Calculated properties

1. amorphous InZnO_x (In/Zn = 1/1), Zn atom (bonded to 3 O; 3.83 Å from the defect) at an O vacancy (charge +2; the missing O was bonded to 1 In and 2 Zn; nearest metals Zn at 2.0 Å, Zn at 2.1 Å, In at 2.2 Å, Zn at 3.4 Å and Zn at 3.6 Å): DFT (r2SCAN) (remark: such values missed their lab check; a learned potential made the glass) nuclear quadrupole coupling constant C_Q of ⁶⁷Zn 54.4 MHz, asymmetry ηQ of the quadrupole coupling tensor 0.18
2. α-quartz SiO2(10-10) with 7.6 vicinal silanols per nm², reaction O-H* + Si2Cl6 → O-Si(SiCl3)Cl2* + HCl (first ligand exchange; SiCl3 = trichlorosilyl), A_cell = 1.31 nm²: transition-state theory on r2SCAN+rVV10 (remark: this method missed its lab check on barriers) log10(r/s⁻¹) per free site from the gas at 1 Torr and 100 °C -1.8, log10(r/s⁻¹) per free site from the gas at 1 Torr and 200 °C -1.6, log10(r/s⁻¹) per free site from the gas at 1 Torr and 300 °C -1.4, log10(r/s⁻¹) per free site from the gas at 1 Torr and 400 °C -1.3, base-10 logarithm of the forward reaction rate constant (s⁻¹) from the adsorbed complex at 100 °C 3.4, base-10 logarithm of the forward reaction rate constant (s⁻¹) from the adsorbed complex at 200 °C 5.1
3. amorphous GaZnO_x (Ga/Zn = 2/1), Ga atom (bonded to 5 O; 2.54 Å from the defect) at interstitial H (charge -1; as a hydroxyl; nearest metals Zn at 2.2 Å, Zn at 2.5 Å, Ga at 2.5 Å, Ga at 2.7 Å and Ga at 2.7 Å): HSE06 on r2SCAN geometries (remark: such values missed their lab check; a learned potential made the glass; the structure isn't a minimum in HSE06; metals trap two of the electrons; includes a lasting rearrangement of the glass) C_Q(⁷¹Ga) 14.1 MHz
4. (010)-oriented β-Ga2O3 with a hydroxylated surface (terminal OH: 5.8 × 10¹⁴ cm⁻², bridging OH: 5.8 × 10¹⁴ cm⁻²), surface O atom (bonded to H and Ga, and to Ga of the adsorbate; 0.3 Å below the adsorbate-free surface's top heavy atom) beside the adsorbed product of the step O-GaMe2* + O3 → O-GaMe(OOOMe)* (earlier: GaMe3 binds at O-H and loses Me as CH4), coverage 0.73 × 10¹⁴ cm⁻²: r2SCAN ΔSCF on r2SCAN+rVV10 geometries (remark: its lab check passed, but had no case like this; the product may have lower forms) O 1s core-level binding energy (CLBE, from the surface's pre-adsorption vacuum level, aligned to one measured peak) 537.80 eV, ΔBE(O 1s) vs. the substrate peak 2.06 eV, O 1s initial-state shift vs. the substrate line 1.16 eV, final-state contribution to the O 1s core-level shift relative to the substrate peak 0.90 eV
5. m-ZrO2, vacant O site adjacent to a Ga-on-Zr substitution (VO–GaZr), charge -2, spin 1/2, on the O site with 3 Zr at a mean 2.09 Å, about C1 symmetry, nucleus: O with 3 Zr at 2.04 to 2.18 Å, 3.82 Å from the atom with the most spin: PBEsol on HSE06 geometries ¹⁷O hyperfine coupling (Axx + Ayy + Azz)/3 -5.56 MHz, anisotropic part b of the ¹⁷O hyperfine interaction (A∥ = a_iso + 2b) -0.63 MHz, e²qQ/h for ¹⁷O 0.80 MHz, Voronoi spin population of the atom 0.012 electrons
6. O-vacancy defect near the Hf0.5Zr0.5O2(100) (orthorhombic)/Al2O3 (amorphous) interface, within a-Al2O3, 3.9 Å beyond interface 2, first shell of 3 Al: TASK (remark: one site in one model; a nearby site is lower; a lower state of another sort isn't counted; includes a wider rearrangement of the stack; not converged with the cell's size; a lower structure may be missing; the same calculation in HSE06 missed its lab check) Et − EV (+2/0, o-Hf0.5Zr0.5O2) 3.64 eV
7. elementary step Al(C2H5)2Cl* + * → Al(C2H5)2* + Cl* on NiAl(100) with Al termination: RPBE//rev-vdW-DF2 (remark: this method puts whole depositions too far uphill) reaction energy relative to isolated adsorbed species, without coadsorbate interactions -0.33 eV
8. the gas-phase silylation NiCp(NO) + SiH4 → Ni(SiH3)(NO) + CpH: ωB97X-D3(BJ) r(H-Si) for the reacting bond of reactant 2 1.48 angstrom, BO_Mayer(H–Si) of the reacting bond in reactant 2 0.96
9. InP (F-43m) with Ti on 3.12% of the In sites (6.1×10²⁰ cm⁻³), periodic array of neutral dopants, at the undoped r2SCAN+rVV10 lattice, site symmetry -42m, no spin-orbit coupling: LAK on r2SCAN geometries (remark: not checked against measurements; another form is close in energy, and other methods may prefer it) theoretical mean position of the lowest majority-spin Ti d level in the band gap above the VBM 0.80 eV, theoretical bottom of the lowest majority-spin Ti d level in the gap (above the valence band edge) 0.77 eV, theoretical top of the lowest Ti d in-gap level, majority spin, above the VBM 0.84 eV, fractional occupation of the lowest majority-channel Ti d level in the gap 100 %, share on Ti of the lowest majority-spin Ti d level in the gap 78 %
10. aqueous oxidation of the Si-H bond of Si-H on the dimer of a nine-atom cage cut from Si(100) and capped with H (a cluster model of silicon) by ClO⁻, stepwise oxidative pathway, 1 M etchant, 3 added explicit waters: ωB97M-V/SMD//B3LYP-D4 (remark: this method missed its lab check) complexation free energy at 25 °C (reactant complex minus separated reactants) 29.4 kJ/mol, G_rel of the 1st TS (forming Si–O bond, 25 °C, zero at separated reactants) 45.1 kJ/mol, G_rel of the intermediate (adduct, 25 °C, separated reactants as reference) 44.7 kJ/mol, ΔG of TS2 relative to the separated reactants (H–O formation, Si–H and O–Cl cleavage, 25 °C) 89.5 kJ/mol, relative free energy of the product complex (PC) at 25 °C, with the sum of the isolated reactants set to zero -361.5 kJ/mol
11. ZnEt2 adsorbed on β-Si3N4(0001) with 6.0 Cl and 6.0 NH per nm², not dissociated, surface concentration 0.67E14 cm-2: HSE06-D3//r2SCAN+rVV10 (remark: not checked against measurements; at best metastable, as a reacted form is lower in r2SCAN+rVV10) adsorption energy (negative if bound) -0.48 eV
12. gaseous Si(SH)2, name: bis(sulfanyl)silicon: binary-encounter-Bethe (BEB) theory on G0W0 levels//ωB97X-D3(BJ) (remark: not checked against measurements) electron energy at the ionization cross section maximum 57 eV
13. Hf(NMe2)4 adsorbed on TiN(111), with a full layer of F in the places of the next N, not dissociated, surface concentration 1.08E14 cm-2: r2SCAN+rVV10 (remark: not checked against measurements; an idealized termination) adsorption energy (negative if bound) -0.73 eV
14. solid Hf(C8H13O3)4 (C8H13O3 has SMILES CC([O-])=CC(=O)OC(C)(C)C), molecular crystal, sp. gr. I41/a, Z(primitive) = 2, assumed isotypic with the Zr analogue: rev-vdW-DF2 (remark: this method missed its lab check on differences between like compounds; melting and decomposition are ignored; this method overstates metal-organics' vapor pressures, on average over tenfold; a very soft mode may overstate the entropy and pressure; this functional's sublimation energies depend on the pseudopotentials) log₁₀(P_sat/Pa) at 25 °C -12.4, log₁₀(P_sat/Pa) at 200 °C 0.1, log₁₀(P_sat/Pa) at 250 °C 2.1
15. amorphous oxide with a metal composition of In:Ga:Zn = 2:3:1, O atom (bonded to 1 In and 2 Ga; 3.38 Å from the defect) at interstitial H (charge -1; as H on metal; nearest metals In at 1.7 Å, Zn at 2.7 Å, Zn at 2.9 Å, Ga at 3.3 Å and Ga at 3.8 Å): LAK on r2SCAN geometries (remark: such values missed their lab check; a learned potential made the glass; usually not the lowest form at this charge; includes a lasting rearrangement of the glass) C_Q (e²qQ/h) of ¹⁷O 5.64 MHz
16. intermediate minimum along the reaction coordinate for Si–O scission by HF in the water-solvated SiGe model cluster SiH(GeH3)2-OH, 3 further explicit waters, etchant at 1 mol/L, associative path; at this point: adduct: B3LYP-D4/C-PCM Si-O bond distance (bond to the leaving group) 1.725 angstrom, Si–F distance to the incoming group 1.785 angstrom, ∠(new ligand–central atom–leaving group) 86 °